Calculated properties

According to r²SCAN, tetragonal Ga9CoCe2Ge2 in No. 129 has a magnetization M of 0.00 Bohr magnetons per atom.
According to r²SCAN, orthorhombic NiCe in No. 63 has a magnetization M of 0.45 Bohr magnetons per atom.